Q: What does scalar-relativistic r²SCAN give for an isolated pair of neutral Mg and Lu atoms (lowest electronic state found, relative to the separate atoms) (remark: not checked against measurements)?
A: The interaction energy ΔE_int at 0.6 Å is 672.1 eV, the interaction energy ΔE_int at 0.7 Å is 388.5 eV, the interaction energy ΔE_int at 0.8 Å is 239.5 eV, the interaction energy ΔE_int at 0.9 Å is 156.1 eV, the interaction energy ΔE_int at 1 Å is 104.6 eV and the interaction energy ΔE_int at 1.1 Å is 70.91 eV.

Task: estimate the binary-encounter-Bethe (BEB) theory on Hartree-Fock orbitals with an ωB97M-V threshold result for gaseous TiF4(py) (name: tetrafluoro(pyridine)titanium) (remark: not checked against measurements; Hartree-Fock's electronic state may differ from DFT's).
Answer: total electron impact ionisation cross-section at 12 eV 0.217 Å², total electron impact ionisation cross-section at 15 eV 0.931 Å², total electron impact ionisation cross-section at 20 eV 3.18 Å², total electron impact ionisation cross-section at 30 eV 8.49 Å², total electron impact ionisation cross-section at 50 eV 14.0 Å² and total electron impact ionisation cross-section at 70 eV 16.1 Å²

Task: estimate the ωB97X-D3(BJ) result for gaseous Si(NiPr2)⁺ (singlet, cation of: (diisopropylamido)silicon).
Answer: zero-point vibrational energy (ZPVE) 5.347 eV

Q: What does r2SCAN give for a freestanding 0.59-nm-thick (001)-oriented thin film of tetragonal NbAs [I41md] (4 atomic layers, unlike faces with the top one Nb-terminated, with 8.3 O atoms/nm² adsorbed in an ordered layer on the top face, 300 K, current along the less conductive in-plane <100> axis) (remark: not checked against measurements)?
A: The ballistic conductance per unit width at E − E_F = -0.2 eV is 2.76 G₀/nm, the ballistic conductance per unit width at E − E_F = -0.1 eV is 2.74 G₀/nm, the ballistic conductance per unit width at E − E_F = +0.1 eV is 2.92 G₀/nm and the ballistic conductance per unit width at E − E_F = +0.2 eV is 3.08 G₀/nm.

Q: What does r²SCAN+rVV10 give for a full inhibitor layer of hexanethiol (bound by HexSH → C6H13S* + H*, opening a bond of the surface) on NH2/NH-terminated amorphous Si3N4 (4.3 NH2/nm², 4.3 NH/nm²) (1.16 nm² cell, 2.6 molecules per nm²) (remark: this method missed its lab check on layers' densities and losses; one patch of a glass that a learned potential made; sensitive to the site; the slab has a lower form; this layer may not form)?
A: The average ΔE of reaction per molecule is -1.15 eV and the reaction energy for reinstating the most weakly bound molecule in the layer is -0.67 eV.

Q: What does RPBE//r²SCAN+rVV10 give for the removal of one surface atom as Ge(g) on O adsorbed on clean Ge(100)-p(2×2) with tilted dimers, 9.4 atoms/nm² (1.28 nm² cell) (remark: not checked against measurements; a rebuilt layer, which a real surface needn't reach; an upper bound)?
A: The energy of removal at the most favourable site found, using surface ligands where any are needed is 3.94 eV.

Q: What does r2SCAN give for an O atom (bonded to 2 In and 2 Zn; 3.44 Å from the defect) at interstitial H (charge +1; as a hydroxyl; nearest metals Zn at 2.5 Å, Zn at 2.6 Å, Zn at 2.6 Å, Zn at 2.9 Å and Zn at 3.0 Å) in amorphous oxide with a metal composition of In:Ga:Zn = 1:1:2 (remark: such values missed their lab check; a learned potential made the glass; includes a lasting rearrangement of the glass)?
A: The ¹⁷O quadrupolar coupling constant C_Q is -2.81 MHz and the quadrupolar asymmetry parameter η_Q is 0.39.

Q: What does ωB97M-V/SMD//B3LYP-D4 with 12 explicit outer waters give for the aqueous half-reaction [Ni(H2O)6]³⁺ + e⁻ ⇌ [Ni(H2O)6]²⁺ (remark: the method's mean absolute error on like measurements is 0.19 V)?
A: The standard electrode potential relative to the standard hydrogen electrode (SHE) is 2.82 V.

Q: What does LAK on r²SCAN geometries give for an O atom (bonded to 3 In and 1 Zn; 2.72 Å from the defect) at an O vacancy holding one H (charge +1; as H on metal; the missing O was bonded to 1 In and 3 Zn; nearest metals Zn at 1.7 Å, In at 2.2 Å, Zn at 2.4 Å, Zn at 2.5 Å and In at 3.3 Å) in a-In-Zn-O (cation ratio In:Zn = 1:1) (remark: such values missed their lab check; a learned potential made the glass)?
A: The ¹⁷O quadrupolar coupling constant C_Q is -1.93 MHz.

Q: What does transition-state theory on r²SCAN+rVV10 give for the reaction O-H* + MoO2Cl2 → O-MoO2Cl* + HCl at a full inhibitor layer of butylphosphonic acid (bound by BuPO3H2 + OH* → PC4H10O3* + H2O; 3.4 per nm²) on amorphous TiO2 with 4.1 OH per nm² (1.46 nm² cell, gas at 10 Pa) (remark: not checked against measurements; a higher saddle may lie on the way; an unconfirmed saddle; one patch of a glass that a learned potential made; with estimated vibrations)?
A: The log₁₀ of the Arrhenius prefactor for the surface reaction starting from the adsorbed state, in s⁻¹, at 400 °C is 13.2 and the decadic logarithm of the rate coefficient in s⁻¹ for reaction out of the adsorbed state at 400 °C is -8.5.

Task: estimate the HSE06 on r²SCAN geometries (VASP) result for the Si_C substitutional defect at a (0001) double Shockley SF (DSSF) with (6,2) stacking in hexagonal SiC [P63mc] (4H polytype, Zhdanov numbers counted towards the Si face, charge 0, relative to its cubic site in the bulk) (remark: not checked against measurements).
Answer: relative energy of the site with local cubic stacking 0.9 Å from the fault midplane on the cation-face side 0.025 eV, site energy E_site in cubic (ABC) stacking at a distance of 1.6 Å from the central plane of the fault in the anion-face direction 0.024 eV and site energy E_site in cubic (ABC) stacking at a distance of 4.1 Å from the central plane of the fault in the anion-face direction 0.016 eV

Q: What does harmonic transition-state theory on r²SCAN+rVV10//rev-vdW-DF2 give for the reaction Al(C2H5)2(EtCp)* → Al(C2H5)2* + (EtCp)* on Al/Ir-terminated IrAl(110) (remark: the same calculation in rev-vdW-DF2 missed its lab check on barriers)?
A: The log10 of the forward rate constant in s⁻¹ at 200 °C is 4.7, the log10 of the forward rate constant in s⁻¹ at 300 °C is 6.2, the log10 of the forward rate constant in s⁻¹ at 400 °C is 7.3, the common logarithm of the rate constant of the back reaction in s⁻¹ per site, at 300 °C and unit coverages is 6.8 and the common logarithm of the reaction probability per molecule striking the surface from the gas at 300 °C is 0.0.

Task: estimate the scalar-relativistic CCSD(T) result for the C–Lu pair (neutral atoms, isolated) (lowest electronic state found, classical scattering by the repulsive part of the potential, by centre-of-mass energy) (remark: not checked against measurements; less sure, as one determinant describes the pair poorly).
Answer: diffusion cross-section Q⁽¹⁾ at E = 100 eV 2.53 Å², diffusion cross-section Q⁽¹⁾ at E = 300 eV 1.54 Å² and diffusion cross-section Q⁽¹⁾ at E = 1000 eV 0.767 Å²

Task: estimate the r2SCAN result for an O atom (bonded to 3 In; 3.27 Å from the defect) at interstitial H (charge -1; as H on metal; nearest metals In at 1.8 Å, Ga at 2.4 Å, In at 2.6 Å, In at 3.2 Å and Zn at 3.4 Å) in amorphous oxide with a metal composition of In:Ga:Zn = 2:1:1 (remark: not checked against measurements; a learned potential made the glass; usually not the lowest form at this charge; includes a lasting rearrangement of the glass; without the cell's charged background, about 0.2 eV higher per unit of positive charge; with the core hole its sign may differ).
Answer: ΔE_B(O 1s, initial state) with respect to the pristine-film O average -0.15 eV and initial-state ΔBE(O 1s) vs. the same atom without the defect -0.21 eV

Q: What does LDA give for wurtzite GaN with As on 2.08% of the anion sites (stress-free, Ga48N47As cell) (remark: not checked against measurements)?
A: The thickness-extensional coupling factor squared, k_t² is 1.5 %.

Task: estimate the ωB97M-V//ωB97X-D3(BJ) result for the gas-phase dissociative electron attachment e⁻ + PCl2(NHtBu) → PCl(NHtBu)⁻ + Cl (remark: not checked against measurements).
Answer: thermochemical threshold E_th(0 K) 2.25 eV

Q: What does ωB97X-D3(BJ) give for gaseous As(OH)3⁻ (doublet, in loosely held pieces, anion of: trihydroxyarsine)?
A: The As partial atomic charge (Hirshfeld) is -0.06 e and the Hirshfeld spin population on the As atom is 0.73.

Task: estimate the r²SCAN+rVV10//rev-vdW-DF2 result for the step in which adsorbed TiBr4 and adsorbed SiH3 react to give adsorbed TiBr3 and adsorbed SiH3Br on Si-terminated C54-TiSi2(111) (remark: this method puts whole depositions too far uphill; a pose with a barely broken bond is lower).
Answer: energy of reaction with all species adsorbed separately 0.37 eV

Q: What does r²SCAN+rVV10//rev-vdW-DF2 give for CH3CCH* → CH2CCH* + H* on the Al-terminated RuAl(100) surface (remark: not checked against measurements; the program warned about an electronic state)?
A: The energy of reaction with all species adsorbed separately is 0.04 eV.

Task: estimate the r²SCAN + Landauer transport result for the Σ17 (410)[001] symmetric tilt grain boundary in rock-salt ZrN (remark: this method missed its lab check on pure metals' clean boundaries; its magnetic state is unsure; may not be converged).
Answer: area-specific resistance 1.24 fΩ m², mean reflection coefficient for electrons 57.1 % and specific Landauer conductance (per unit area) 0.4618 ×10¹⁵ S/m²

Task: estimate the PBEsol ΔSCF on r²SCAN+rVV10 geometries result for a surface O atom (bonded to Si, and to Hf of the adsorbate; 0.4 Å below the adsorbate-free surface's top heavy atom) beside the adsorbed product of the step Hf-O-H* + Zr(NMe2)4 → Hf-O-Zr(NMe2)3* + HNMe2 (earlier: HfCl4 binds at O-H and loses Cl as HCl, then H2O replaces the grafted group's Cl with OH, releasing HCl (three times)) on silanol-terminated SiO2 (α-cristobalite, (101) face) with 4.9 single ≡Si–OH sites per nm² (coverage 0.61 per nm²) (remark: its lab check passed, but had no case like this; the product may have lower forms).
Answer: O 1s binding energy (referenced to the vacuum level of the adsorbate-free surface, calibrated to one measured line) 537.01 eV and XPS chemical shift of O 1s from the substrate component -0.94 eV

Task: estimate the PBEsol result for a freestanding 0.78-nm-thick (100)-oriented thin film of cubic Pt [Fm-3m] (4 atomic layers, 300 K, current along [011], by projection on atomic spheres).
Answer: relative contribution of atomic layer 1 from the top to the ballistic conductance 23.0 % and relative contribution of atomic layer 2 from the top to the ballistic conductance 27.0 %

Q: What does PBEsol on rescaled r²SCAN geometries (VASP) give for Te substituting for P at an intrinsic stacking fault (ISF) on (111) in cubic GaP [F-43m] (charge +1) (remark: not checked against measurements; uncertain by about 0.005 eV from the potential step across the fault)?
A: The dopant segregation energy at the site closest to the fault plane, taken from the side of the polar fault with the lower dopant energy, negative values meaning segregation is favored is -0.043 eV.

Task: estimate the LDA result for lanthanum- and germanium-doped Pca2_1 ZrO2 with the two dopants on 6.25% and 3.12% of the cation sites respectively and 1.56% of the O sites vacant for charge compensation (stress-free, one quasi-random Zr29La2GeO63 cell) (remark: not checked against measurements).
Answer: theoretical energy band gap (counting any defect levels) 3.68 eV

Task: estimate the harmonic transition-state theory on RPBE//rev-vdW-DF2 result for CHOH_ads → COH_ads + H_ads on silicon-terminated tetragonal MoSi2(112) (remark: the surface itself rearranges).
Answer: log10 of the forward rate constant in s⁻¹ at 200 °C 2.3, log10 of the forward rate constant in s⁻¹ at 300 °C 4.2 and log10 of the forward rate constant in s⁻¹ at 400 °C 5.6

Q: What does r²SCAN+rVV10 give for tetragonal (P42/nmc) HfO2 doped with 12.5 at.% Sn (cation basis) (stress-free, one quasi-random Hf28Sn4O64 cell) (remark: the tetragonal cell is distorted, and is tetragonal only on average)?
A: The CN_eff(Sn) is 5.7, the d_mean(Sn), bond length is 2.062 Å, the CN_eff(Hf) is 6.4, the d_mean(Hf), bond length is 2.126 Å, the CN_eff(O) is 3.2 and the d_mean(O), bond length is 2.119 Å.

Q: What does r2SCAN give for the recoil ejection of F from the surface of initially bare W(110), then modified (added F: 1.2 per nm²) (kick along the outward normal to the F atom, which has 2 F-W bonds to the surface and is outermost, 0.85 nm² cell at 0 K) (remark: this method missed its lab check on differences between elements' cohesive energies)?
A: The unrelaxed removal energy of neutral F (all atoms fixed) is 5.11 eV.

Task: estimate the CCSD(T)//ωB97X-D3(BJ) result for the gas-phase dissociative ionization e⁻ + SiN → Si⁺ + N + 2 e⁻ (parent molecule: silicon mononitride) (remark: not checked against measurements).
Answer: thermochemical threshold E_th(0 K) 12.43 eV

Q: What does r²SCAN-D4//ωB97X-D3(BJ) give for the gas-phase dissociative ionization e⁻ + NiH(acac) → Ni(acac) + H⁺ + 2 e⁻ (acac: acetylacetonato) (remark: not checked against measurements)?
A: The thermochemical threshold E_th(0 K) is 16.14 eV.

Task: estimate the RPBE result for C at the Σ3 (111)[1-10] symmetric tilt grain boundary in bcc Nb (one solute atom per 0.76 nm²) (remark: only its sign in r2SCAN was checked against measurements; a lower structure of the clean boundary exists).
Answer: free-surface minus interface segregation energy per solute atom (Rice-Wang, negative = embrittling), with the most stable site on either fracture surface 0.57 eV

Task: estimate the r2SCAN result for tellurium on the oxygen site (Te_O) in monoclinic ZrO2 [P21/c] (on the O site with 3 Zr neighbours at a mean 2.09 Å, net spin 0 μB at charge +2 and 1 μB at charge +1, in a metastable form at charge +1) (remark: it has rearranged away from the named sites; one charge is never the lowest (negative U)).
Answer: generalised configuration coordinate offset ΔQ between the +2 and +1 charge states 4.33 amu^½ Å and largest single-atom relaxation between charge states +2 and +1 0.38 Å

Q: What does transition-state theory on rev-vdW-DF2//r²SCAN+rVV10 give for the reaction Si-H* + ZrCl4 → Si-ZrCl3* + HCl (ligand exchange on a hydrogen-ended surface) on dimerized Si(100)-(2×1), θ(H) = 1 ML, one H on every dimer atom (1.18 nm² cell) (remark: not checked against measurements; the products lie above the transition state)?
A: The lg(k/s⁻¹), adsorbed state → TS, at 300 °C is -0.4 and the lg(k/s⁻¹), adsorbed state → TS, at 400 °C is 1.6.